monoclinic In2Cu2Tl3Li3S10 (C2, no. 5) was studied in HSE06, where its calculated minimum direct energy gap equals 1.23 eV and its calculated electronic band gap Eg with SOC included equals 1.24 eV.
Within r²SCAN+D4, rhombohedral lutetium(III) selenide (R-3m, no. 166) is found to have a cell volume per atom of 27.0 Å³/atom.